Computed values

According to r2SCAN+rVV10, PdRb₂Te₂ (space group Immm, orthorhombic) has a NN Pd–Te separation of 2.66 Å and a NN Rb–Te separation of 3.64 Å.
According to r2SCAN, NaBiO2 (space group C2/c) has a NN Bi–O separation of 2.10 Å and a NN Na–O separation of 2.39 Å.
According to r2SCAN, KPuO₅C (space group P6₃/mmc, hexagonal) has a NN C–O separation of 1.28 Å, a NN Pu–O separation of 1.80 Å and a NN K–O separation of 2.99 Å.
At the r2SCAN level, MnNiSe₂ (space group P3̄m1, trigonal) shows a NN Ni–Se separation of 2.56 Å and a NN Mn–Se separation of 2.67 Å.